According to DFT (PBE), willemite-II Si3N4 has a lowest optical-branch frequency at the BZ center (negative for an imaginary mode) of 277.0 cm⁻¹.
At the MACE-MPA-0 (machine-learned potential) level, Ga2GeSiO7 in Cm, no. 8 shows a lowest optical-branch frequency at the BZ center (negative for an imaginary mode) of -34.59 cm⁻¹.